{"compound": "amorphous InGaZnO4 (cooled at 270 K/ps)", "system": "O atom (bonded to 1 In, 1 Ga and 1 Zn; 2.50 Å from the defect) at interstitial H (charge -1; as H on metal; nearest metals Ga at 1.7 Å, In at 2.3 Å, Ga at 2.5 Å, Ga at 2.6 Å and Zn at 3.1 Å)", "method": "LAK on r²SCAN geometries", "remark": "such values missed their lab check; a learned potential made the glass; usually not the lowest form at this charge", "NQCC C_Q for ¹⁷O [MHz]": 5.33}